Ba₂Pt₃AgSn₄ intermetallic (P4̄m2) by r2SCAN => mean density of states in a window of roughly ±0.4 eV centred on EF 0.479 states/eV per atom
sodium lithium lead antimonide Na₂Li₂PbSb₂ (R3̄m), (0001) surface, 8.4 Å thin film by r2SCAN => E_vac − E_VBM 2.68 eV
RbVOBr₄ (C2), neutral oxygen vacancy (Vac_O), periodic cell with 28 atoms by rVV10 => total magnetic moment per cell 2 Bohr magnetons
(100) Ag₂InBS₄ surface (I4̄), 11.1 Å thin film by HISS => theoretical Eg 2.70 eV
V₅W₄ intermetallic (P3̄m1) by r2SCAN+SOC => mean density of states in a window of roughly ±0.4 eV centred on EF 0.965 states/eV per atom
calcium platinum phosphide CaPt₄P₂ (P4₂/mnm), neutral phosphorus vacancy (V_P), pure-element reservoirs, 28-atom supercell by PET-OMAD-S (machine-learned potential) => formation energy E_f 2.05 eV
hafnium titanium carbide HfTi₄C₅ (R3̄m) by HSE06 => mean density of states in a window of roughly ±0.4 eV centred on EF 0.103 states/eV per atom
PdGa₃Sn intermetallic (P2₁/m), (010) surface, 7.8 Å thin film by HSE06 (remark: doubtful: it includes the strain energy of another functional's geometry) => surface energy 0.72 J m-2
At₂Br (C2), atomically thin sheet, number of layers: 1 by rev-vdW-DF2 => electron affinity χ 4.88 eV
MgHgZn₂Te₂Se₂ (C2) by PET-OMat-S+D3(BJ) (machine-learned potential) => transverse wave speed cT in a polycrystalline solid 1.767 km/s, elastic Debye temperature θD 194.7 K
Pd₂Zn₃ intermetallic (R3̄m) by AM05 (remark: doubtful) => mean density of states in a window of roughly ±0.4 eV centred on EF 0.220 states/eV per atom
Pt₅Ni intermetallic (P6̄2m), (101̄0) surface, 8.1 Å thin film by PBEsol => surface energy 2.25 J m-2